compound; space group; functional; volume per atom [Å³/atom]
ordered In₀.₈Ga₀.₂P; I4̄; PBEsol; 24.2
GaIn₂ZnPt₄; Fmm2; PET-OMAD-S (machine-learned potential); 15.8